Simulation summary

With ωB97M(2) with measured sublimation enthalpies, we obtain for the reaction Ni(EtCp)2(g) + 5 H2(g) → Ni(s) + 7 C2H4(g) (remark: the same calculation in ωB97M-V missed its lab check) a reaction enthalpy at 298 K of 2.50 eV.

Calculations on an N atom (in C12H29N3Ta; bonded to 2 C and Ta) of the adsorbed product of the step O-H* + Ta(NtBu)(NEt2)3 → O-Ta(NtBu)(NEt2)2* + HNEt2 on OH-terminated m-ZrO2(001) (7.5 bridging OH nm⁻²) (coverage 0.93 per nm²) with HSE06 ΔSCF on r2SCAN+rVV10 geometries (remark: not checked against measurements; the product may have lower forms) yield a core-level N 1s binding-energy shift (relative to N bonded to 2 C and Ta in gaseous Ta(NtBu)(NEt2)3) of -0.42 eV.

With r²SCAN, we obtain for an O atom (bonded to 2 Ga and 2 Zn; 3.49 Å from the defect) at an O vacancy with one H 3.1 Å away (charge -1; as H on metal; the missing O was bonded to 3 Ga; the metals nearest to the vacant site are Ga at 1.6 Å, Ga at 2.3 Å, Ga at 2.6 Å, Ga at 3.0 Å and Zn at 3.2 Å) in amorphous In-Ga-Zn oxide (In:Ga:Zn = 1:4:1) (remark: not checked against measurements; a learned potential made the glass; it may ionize in a larger cell; metals trap two of the electrons, and in HSE06 such forms are almost never as stable as charge +1; includes a lasting rearrangement of the glass; without the cell's charged background, about 0.2 eV higher per unit of positive charge; with the core hole its sign may differ) an initial-state O 1s binding-energy shift (relative to its element's mean in the defect-free film) of -0.19 eV and an initial-state O 1s binding-energy shift (relative to the same atom without the defect) of -0.02 eV.

With r2SCAN+rVV10, we obtain for the band of the Si-O stretch of O bonded to Mo and Si (one mode per cell) at the reacting site after the step O-MoOCl3* + H2O → O-MoOCl2(OH)* + HCl (earlier: MoOCl4 binds at O-H and loses Cl as HCl) on hydroxylated α-cristobalite SiO2(101) (single silanols, 4.9 OH/nm²) (1.6 nm² cell) (remark: the product may have lower forms) a mean length of the stretching bonds of 1.627 Å, a Cartesian force constant between the bond's two atoms (along the bond) of 20.8 eV/Å² and a share of the named motion in the band of 38 %.

With harmonic transition-state theory on RPBE//rev-vdW-DF2, we obtain for the elementary step CH3CH2OH* → CH2CH2OH* + H* on CH2CHCH2-covered Rh(111) with 3.0 preadsorbed CH2CHCH2 per nm² (1.01 nm² cell) a log10 of the backward rate constant in s⁻¹ (300 °C, per site at unit coverages) of 6.4.

With r2SCAN+rVV10, we obtain for the reaction Zr* + 4 F* + 4 HCOOH(g) → Zr vacancy + Zr(HCOO)4(g) + 4 HF(g) at a top Zr atom (originally bonded to 6 F) on β-ZrF4 (-111) surface (1.80 nm² cell) (remark: this method missed its lab check on which materials etch) an overall reaction energy per atom removed of 3.48 eV.

Calculations on the transition state of the gas-phase protolysis Pt(CH3)2(cod) + CH3CH2OH → Pt(CH3CH2O)(CH3)(cod) + CH4 (singlet path; cod: 1,5-cyclooctadiene) with ωB97X-D3(BJ) yield a Pt-C distance (breaking bond) of 2.40 Å, a Pt-C Mayer bond order (breaking bond) of 0.48, a H-O distance (breaking bond) of 1.24 Å, a H-O Mayer bond order (breaking bond) of 0.40, a Pt-O distance (forming bond) of 2.27 Å and a Pt-O Mayer bond order (forming bond) of 0.30.

With r2SCAN+rVV10, we obtain for a B atom (in BCl2; bonded to 2 Cl, and to 2 O of the surface) of the adsorbed product of the step O-H* + BCl3 → O-BCl2* + HCl on hydroxylated wurtzite ZnO(10-10) (OH_t 3.0 nm⁻², OH_br 3.0 nm⁻², H2O 3.0 nm⁻²) (coverage 0.75 per nm²) (remark: the product may have lower forms) a bond length B-Cl of 1.90 Å, a shortest bond length B-O (to the surface) of 1.44 Å, a longest bond length B-O (to the surface) of 1.48 Å and a height above the adsorbate-free surface's top heavy atom of -0.1 Å.

Calculations on a Lu–Nb defect pair (Lu_Hf–Nb_Hf) in monoclinic hafnium dioxide (charge 0) with r²SCAN (remark: such values missed their lab check) yield an initial-state O 1s binding-energy shift from the perfect crystal (one atom 4.1 Å from the defect's centre) of -0.13 eV.

With HSE, we obtain for a Mg–P defect pair (Mg_Si–P_Si) in β-trisilicon tetranitride (in its lowest form at each charge) (remark: the supercell may bias an open shell's anisotropy; not checked against measurements) a slope of the formation energy with tensile biaxial strain in the (001) plane (charge +1, Fermi level at the valence band top) of -171 meV/%, a slope of the formation energy with tensile strain under uniaxial stress along [100] (charge +1, Fermi level at the valence band top, minimum over orientations) of -70 meV/% and a slope of the formation energy with tensile strain under uniaxial stress along [100] (charge +1, Fermi level at the valence band top, maximum over orientations) of -26 meV/%.

Calculations on the aqueous conversion of [Hf(C7H4O3)(H2O)6]²⁺ (square antiprismatic, singlet, ligand bound by 1 carboxyl O and 1 phenolic O) to [Hf(C7H5O3)(OH)(H2O)5]²⁺ (dodecahedral, singlet, ligand bound by 2 carboxyl O, protonated at phenolic O) (balanced by liquid water; ligand, in any protonation state: salicylate) with r2SCAN-D4/SMD//B3LYP-D4 with no outer waters (remark: not checked against measurements) yield a standard Gibbs energy change at 25 °C of -3.4 kJ/mol.

With r2SCAN molecular dynamics, we obtain for the recoil ejection of MgCl from the surface of Cl-modified MgO(100) (O → 2 Cl, 5.7 per nm²), initially bare (kick along the outward normal to the group MgCl as a whole with ligands that it shared with its neighbours, which has 5 Mg-Cl and 1 Cl-Mg bonds to the surface and whose Mg lies 1.42 Å below the highest atom, 1.41 nm² cell at 0 K, one trajectory after a recoil of 7.92 eV, the departing fragment being the kicked atoms with any ligands that hung on them, less any that have broken away) a greatest force pulling the departing fragment back of 2.36 eV/Å and a rise of the departing fragment at the greatest force of 3.66 Å.

Calculations on the second intermediate in the aqueous oxidation of the Ge-Si bond of Ge(OH)3-SiH3 (a cluster model of SiGe) by H2O2 with F⁻ (3 further explicit waters, etchant at 1 mol/L, its parts already together, multistep oxidation; at this point: with the bond broken and nothing in its place) with ωB97M-V/SMD//B3LYP-D4 yield an intrinsic atomic orbital charge on the central Ge of 0.79 e and an intrinsic atomic orbital charge on the leaving Si of 1.08 e.

Calculations on the reaction SiIN(C(CH3)(NCH3))(CH3)* → Me-amd* + SiI* on Sc/Si-terminated ScSi(010) (axes c < a < b) (Me-amd: N,N'-dimethylacetamidinate) with optB88-vdW//rev-vdW-DF2 (remark: the same calculation in rev-vdW-DF2 missed its lab check; the path may rise further; the barrier may be far too high, as the path may not begin at the reactant's lowest pose; only an estimate, as no saddle converged; further bonds break past the saddle) yield an activation barrier from the adsorbed reactant of 1.08 eV.

Calculations on an O atom (bonded to 2 In and 1 Ga; 3.85 Å from the defect) at interstitial H (charge -1; as a hydroxyl; nearest metals Ga at 2.4 Å, In at 2.5 Å, In at 2.7 Å, In at 2.9 Å and In at 3.0 Å) in amorphous In-Ga oxide (In:Ga = 2:1) with r²SCAN (remark: not checked against measurements; a learned potential made the glass; the structure isn't a minimum in HSE06; it may ionize in a larger cell; metals trap two of the electrons, and in HSE06 such forms are almost never as stable as charge +1; without the cell's charged background, about 0.2 eV higher per unit of positive charge; with the core hole its sign may differ) yield an initial-state O 1s binding-energy shift (relative to its element's mean in the defect-free film) of -0.07 eV and an initial-state O 1s binding-energy shift (relative to the same atom without the defect) of -0.04 eV.

Calculations on Mg on Cu's site next to a vacancy of O in Cu2O (Pn-3m) (charge -1, atom: O with 1 Mg at 1.90 Å and 3 Cu at 1.90 to 2.23 Å, part of the defect) with r2SCAN ΔSCF (remark: such values missed their lab check) yield a core-level O 1s binding-energy shift (relative to the perfect crystal) of -3.01 eV, an initial-state part of the O 1s shift (relative to the perfect crystal) of -2.73 eV and a final-state (screening) part of the O 1s shift (relative to the perfect crystal) of -0.28 eV.

With transition-state theory with Eckart tunneling on PBE0-D3(BJ)//ωB97X-D3(BJ), we obtain for the gas-phase conversion of SiH2IN(CH3)2 to SiHI2N(CH3)2 via protonolysis by HI with release of H2 (remark: the same calculation in ωB97M-V missed its lab check on rates) a log10 of the rate constant in cm³ molecule⁻¹ s⁻¹ (100 °C, high-pressure limit) of -29.0, a log10 of the rate constant in cm³ molecule⁻¹ s⁻¹ (200 °C, high-pressure limit) of -25.6, a log10 of the rate constant in cm³ molecule⁻¹ s⁻¹ (300 °C, high-pressure limit) of -23.3 and a log10 of the rate constant in cm³ molecule⁻¹ s⁻¹ (400 °C, high-pressure limit) of -21.7.

With r2SCAN+rVV10, we obtain for a bilayer of α-In2Se3-type Ga2Te3 (fourfold side down) in AbBcA CbBaC stacking (sites lettered from the bottom, anions in capitals) (remark: not checked against measurements; rough, as the gap is nearly or fully closed; a layer's own planes slip at some shifts, so it may keep its form only by symmetry) a valence band maximum relative to the vacuum above (at 0.30 of the way from Γ to M) of -5.380 eV, a share of the valence band maximum on layer 1 from the bottom of 0.00 %, a share of the valence band maximum on layer 2 from the bottom of 100 %, a conduction band minimum relative to the vacuum above (at M) of -5.384 eV, a share of the conduction band minimum on layer 1 from the bottom of 94 % and a share of the conduction band minimum on layer 2 from the bottom of 6 %.

Calculations on a F–vacancy defect pair (F_O–Vac_In) in bixbyite indium sesquioxide (on the In site with 6 O neighbours at a mean 2.19 Å, net spin 2 μB at charge +2 and 1 μB at charge +1) with HISS (remark: the same atoms are lower as another defect; this method missed its lab check) yield a transition level above valence band (+2/+1) of 1.13 eV and a transition level below conduction band (+2/+1) of 2.42 eV.

With rev-vdW-DF2, we obtain for Si(OEt)4 adsorbed on bare TiN(111), ending in Ti (coverage 0.68 per nm², reacted: split into SiC6H15O3 (on Ti) and C2H5O (on Ti), 1 Si-O bond opened) (remark: the same calculation in r2SCAN+rVV10 missed its lab check; other products may be lower) a reactive adsorption energy from the gas (negative if exothermic) of -4.42 eV.

With r²SCAN, we obtain for RuSi (Pm-3m) (in tension along [211], other stresses relaxed) a transverse strain (along [01-1], at 1% tensile strain) of -0.3 %, a transverse strain (along [01-1], at 2.5% tensile strain) of -0.6 % and a transverse strain (along [01-1], at 5% tensile strain) of -1.2 %.

With r2SCAN on r2SCAN+rVV10 geometries, we obtain for the reaction Si-H + NH3 → Si-NH2 + H2 of one molecule with one Si-H bond in hydrogenated silicon-rich silicon nitride (SRN, a-SiN:H, H atomic fraction 13%) represented by Si52N56H16 (mean over 3 typical bonds) (remark: the same calculation in r2SCAN+rVV10 missed its lab check on reaction energies; the glass is a bond-switching model) a reaction energy (from the free gas and the empty glass, with the by-product removed to the gas, negative if favourable) of -0.23 eV.

Calculations on Ar trapped at a vacancy of N in MoN (Pnma) (Ar next to 6 Mo and 8 N) with r²SCAN (remark: not checked against measurements; the small cell strains the interstitial, raising its energy) yield a binding energy of interstitial Ar to the vacancy (positive if they attract, without zero-point energy) of 4.08 eV and a binding energy of interstitial Ar to the vacancy (positive if they attract, with zero-point energy) of 4.08 eV.

Calculations on a Ti–vacancy defect pair (Ti_Hf–Vac_O) in hafnon (hafnium(IV) silicate) (charge +1, spin 1/2, about Cs symmetry, nucleus: O with 1 Si at 1.65 Å, 1 Hf at 2.19 Å and 1 Ti at 2.19 Å, 2.19 Å from the atom with the most spin) with HSE yield an isotropic ¹⁷O hyperfine coupling a of 5.45 MHz, an axial ¹⁷O hyperfine coupling b (A∥ = a + 2b) of -1.33 MHz, a net spin on the atom (in its Voronoi cell) of 0.019 electrons, a net s spin on the atom (in its PAW sphere) of -0.001 electrons and a net p spin on the atom (in its PAW sphere) of -0.001 electrons.